Task: estimate the LDA (VWN) result for MgZnO<sub>2</sub> (space group #156) (-0.75% biaxial strain in the (0001) plane).
Answer: calculated band gap 1.75 eV
Experiment gives Mg0.5Zn0.5O (alloy) a band gap of 4.5 eV (film, metastable solid solution).

Q: What does PBE give for SiO2 (space group P6422) (-2.4% biaxial strain in the (0001) plane)?
A: The calculated band gap is 5.70 eV.
In the lab, unstrained SiO2 (amorphous) shows a band gap of 8.8 eV (photoconductivity threshold taken as the gap).

Task: estimate the optB88-vdW result for Cd2SSe (space group Pmmn) (at 1.5 GPa).
Answer: calculated band gap 0.00 eV

Task: estimate the optB88-vdW result for GeBiGaSe<sub>4</sub> (space group #119) (on the lattice of GeBiSbSe4).
Answer: calculated band gap 0.00 eV

Task: estimate the PBE result for cadmium dolomite (MgCdC<sub>2</sub>O<sub>6</sub>) (-1.5% biaxial strain in the (0001) plane).
Answer: calculated band gap 3.58 eV

Task: estimate the HSE06 result for Sc<sub>3</sub>Al<sub>2</sub>BN<sub>6</sub> (space group #12).
Answer: calculated band gap 1.19 eV

Task: estimate the r2SCAN result for Hg3Sn2Se2Te3 (space group I4mm) (at 2 GPa).
Answer: calculated band gap 0.00 eV

Task: estimate the PBEsol+SOC result for MgZnSSe (space group #25) (+1% uniaxial strain along [001]).
Answer: calculated band gap 1.75 eV

Task: estimate the PBE+D3(BJ) result for Mg<sub>6</sub>SnS<sub>4</sub>Te<sub>3</sub> (space group #71).
Answer: calculated band gap 0.00 eV

Task: estimate the GFN1-xTB (tight binding) result for SnSi<sub>3</sub>Ge<sub>4</sub> (space group #8) (Cm order with 46% unlike pairs) (remark: doubtful: the gap is so narrow that the bands may be crossed or inverted).
Answer: calculated band gap 0.13 eV

Task: estimate the HSE06 result for Zn<sub>3</sub>GeO<sub>4</sub> (space group #8).
Answer: calculated band gap 1.14 eV

Q: What does HSE06@PBE give for SnSiC2 (space group P3m1) (P3m1 order with 38% unlike pairs)?
A: The calculated band gap is 2.18 eV.